NbSi2 [No. 63], (001)-plane biaxial strain: -1.2%
functional: MACE-MPA-0 (machine-learned potential)
lowest optical phonon at the zone centre (negative if imaginary): 96.43 cm⁻¹

NiNb3 [No. 223]
functional: HISS
lowest optical phonon at the zone centre (negative if imaginary): 95.92 cm⁻¹

TiSi2S6 [No. 162]
functional: vdW-DF2
lowest optical phonon at the zone centre (negative if imaginary): 55.12 cm⁻¹

Fe3CuNi2Ge2 [Fmmm]
functional: HSE06
remark: doubtful
lowest optical phonon at the zone centre (negative if imaginary): 64.91 cm⁻¹

PbGe3Si [Imm2], -1.5% uniaxial strain along [010]
functional: PET-MAD-S 1.6 (machine-learned potential)
lowest optical phonon at the zone centre (negative if imaginary): 32.51 cm⁻¹

Sc6SiGeC2 [No. 225], ε_biax = +1.6% in the (001) plane, all other strains zero
functional: SevenNet-0 (machine-learned potential)
lowest optical phonon at the zone centre (negative if imaginary): -107.3 cm⁻¹

PbSnSeTe [No. 25]
functional: SevenNet-l3i5 (machine-learned potential)
lowest optical phonon at the zone centre (negative if imaginary): 18.52 cm⁻¹

Mg5SSeTe3 [No. 160]
functional: PBEsol
lowest optical phonon at the zone centre (negative if imaginary): 25.72 cm⁻¹

InLaS2 [No. 166]
functional: PBEsol
lowest optical phonon at the zone centre (negative if imaginary): -57.70 cm⁻¹

Ga2Rh [No. 140]
functional: HISS
remark: doubtful
lowest optical phonon at the zone centre (negative if imaginary): 111.5 cm⁻¹

Ga5InP3Sb3 [No. 156], (11-20)-plane biaxial strain: -3%
functional: PET-MAD-S 1.6 (machine-learned potential)
lowest optical phonon at the zone centre (negative if imaginary): 25.06 cm⁻¹

Co3GeAl2 [No. 123]
functional: HSE06
lowest optical phonon at the zone centre (negative if imaginary): 109.9 cm⁻¹